Computed values

| Formula | Symmetry | System | Method | Remark | Result | measured |
|---|---|---|---|---|---|---|
| ZrSnSe4 | - | sheet, +0.5% biaxial strain in its plane | PET-MAD-S 1.6 (machine-learned potential) | - | energy relative to the unstrained cell 0.505 meV/atom; mean in-plane stress, positive in tension 0.376 N/m | - |
| Al8Pt2Rh3Ir3 | C2/m | - | PET-MAD-S 1.6 (machine-learned potential) | doubtful: it relaxed to a cell whose proportions differ from the given one's by over 8% | lowest optical phonon at the zone centre (negative if imaginary) 78.57 cm⁻¹ | - |
| Sn5SSe3Te | I4mm | uniaxial strain ∥ [001]: +1% | PBEsol | - | volume 27.2 Å³ per atom | - |
| BaCsP | P4/nmm | - | HSE06 | - | formation energy -0.75 eV per atom | - |
| ZnNi6Mn | P-6m2 | - | r2SCAN-L | - | density of states within about 0.2 eV of the Fermi level 0.808 states/eV per atom; spin polarisation near the Fermi level -46.92 %; largest spin moment on one atom 3.425 μB | - |
| Ga3In2As5 | Imm2 | - | evGW0@r2SCAN | - | calculated smallest direct gap 0.887 eV | Ga0.6In0.4As (alloy, F-43m): band gap 0.9 eV (polycrystal, direct, n-type, extrapolated to 0 K, optical absorption) |
| In2SeS | R3m | - | PBEsol+D3 | - | mean electron effective mass 0.08 electron masses | - |
| Ga4Ta3 | Immm | - | PBEsol | - | formation energy -0.11 eV per atom | - |